First-principles data

PBEsol predicts that AlN (space group P-6m2, No. 187) has an energy relative to the zinc blende structure of 722.2 meV/atom.